{"compound": "monoclinic GaIn3Y4Se2", "space_group": "Pm", "system": "under uniaxial strain of +2.4% in the [010] direction", "method": "HSE06", "atomic volume [Å^3/atom]": 25.1}
{"compound": "TiIr6Rh", "space_group": "Fm-3m", "method": "revTPSS", "remark": "doubtful", "density of states N(E) averaged over approximately E_F ± 0.2 eV [states/eV per atom]": 0.719}
{"compound": "tetragonal AlInSb2", "space_group": "P-4m2", "system": "biaxial ε_∥ = -1.6%, (001) plane", "method": "PET-MAD-S 1.6+D3(BJ) (machine-learned potential)", "remark": "without LO-TO splitting", "highest phonon wavenumber at q = 0 (without LO–TO splitting) [cm^-1]": 331}
{"compound": "Cs2WO2F4", "space_group": "C2/m", "method": "optB88-vdW", "ΔE_f [eV atom⁻¹]": -2.89}
{"compound": "rhombohedral AlTlPAs", "space_group": "R3m", "method": "r²SCAN+D3(BJ)-ATM", "hole effective mass (harmonic mean over directions) [mₑ]": 0.102}
{"compound": "rhombohedral Zn4CdSe2Te3", "space_group": "R3m", "system": "under uniaxial strain of +2% in the [1-100] direction", "method": "r2SCAN", "atomic volume [Å^3/atom]": 27.6}
{"compound": "monoclinic InAlAg2O4", "space_group": "C2/m", "method": "LDA", "remark": "doubtful", "hole effective mass (harmonic mean over directions) [mₑ]": 0.879}
{"compound": "HfRh2Cu", "space_group": "P4/mmm", "method": "r²SCAN+SOC", "density of states N(E) averaged over approximately E_F ± 0.2 eV [states/eV per atom]": 0.826}
{"compound": "CdV4GaC2", "space_group": "P-6m2", "method": "PBEsol", "elastic constant C33 [GPa]": 293.0, "elastic constant C44 [GPa]": 108.3, "ν_VRH": 0.228, "longitudinal wave velocity of the polycrystalline aggregate [km s⁻¹]": 6.871, "polycrystalline transverse sound velocity [km s⁻¹]": 4.077, "θ_D^el [K]": 583.5}
{"compound": "MgHgGe2As3P", "space_group": "P1", "method": "HISS", "calculated VBM–CBM gap [eV]": 1.38}
{"compound": "In5AlP4As2", "space_group": "P3m1", "method": "PET-MAD-S 1.6 (machine-learned potential)", "remark": "without LO-TO splitting", "highest phonon wavenumber at q = 0 (without LO–TO splitting) [cm^-1]": 471}
{"compound": "rhombohedral SnPS3", "space_group": "R-3", "system": "under uniaxial strain of -3% in the [11-20] direction", "method": "HSE06", "remark": "doubtful: the cells may differ in a second way, such as a distortion that only some of them made, so their differences needn't come from the stated change", "calculated VBM–CBM gap [eV]": 1.91}
{"compound": "rhombohedral CoNiO2", "space_group": "R-3m", "method": "rigid-ion Morse (force field)", "atomic volume [Å^3/atom]": 13.2}
{"compound": "hexagonal Al2AuAgO4", "space_group": "P-6m2", "method": "LDA", "atomic volume [Å^3/atom]": 10.8}
{"compound": "rhombohedral Al5P2As2Sb", "space_group": "R3m", "method": "PBEsol", "remark": "doubtful: the gap is so narrow that the bands may be inverted", "hole effective mass (harmonic mean over directions) [mₑ]": 0.280}
{"compound": "tetragonal ZnHfTi2", "space_group": "I4/mmm", "method": "PBEsol", "lowest zone-centre optic mode frequency (negative when imaginary) [cm^-1]": 134.9, "e-ph resistivity at 300 K (I ∥ ab) [micro-ohm cm]": 45.76, "ρ_c (phonon-limited, 300 K) [micro-ohm cm]": 49.32, "electron-phonon mass enhancement parameter λ": 0.247, "300 K electron mean free path [nm]": 5.223}
{"compound": "trigonal AlVTi2C2", "space_group": "P3m1", "method": "r2SCAN", "density [g cm⁻³]": 4.546, "average nearest-neighbor distance ⟨d_NN⟩ [angstrom]": 2.191, "a [angstrom]": 3.022, "unit-cell edge length c [angstrom]": 18.26, "d_avg (V site to first-shell neighbours) [angstrom]": 2.082}
{"compound": "trigonal Zn2BaP2", "space_group": "P-3m1", "system": "at the lattice parameters of SrZn2P2", "method": "PBEsol", "hole effective mass (harmonic mean over directions) [mₑ]": 0.232}
{"compound": "LiCd2GaTe4", "space_group": "I-42m", "method": "SCAN+rVV10", "ΔE_f [eV atom⁻¹]": -0.55}
{"compound": "tetragonal RhPt5", "space_group": "P4/mmm", "method": "LAK", "ΔE_f [eV atom⁻¹]": -0.02}
{"compound": "BaTa2F6", "space_group": "P-31m", "method": "PBEsol", "atomic volume [Å^3/atom]": 14.7}
{"compound": "cubic PtGeTe", "space_group": "P2_13", "method": "r²SCAN+SOC", "atomic volume [Å^3/atom]": 20.8}
{"compound": "tetragonal Ga3InSb4", "space_group": "P-4m2", "method": "PET-MAD-S 1.6 (machine-learned potential)", "ΔE_f [eV atom⁻¹]": -0.22}
{"compound": "Ag5BrI4", "space_group": "I4/mmm", "method": "r2SCAN", "calculated minimum direct band gap [eV]": 2.611}